Computed values

crystal	symmetry	system	method	mean NN distance [Å]	vertical distance between the film's topmost and bottommost nuclei [Å]	shortest interatomic distance d_min [Å]
CsSrBr3 (100)	Pnma, #62	12.6 Å film	DFT (PBEsol)	3.066	11.07	2.871
Nb2W3 (010)	Fmmm, #69	6.8 Å film	DFT (PBE)	2.749	4.651	2.707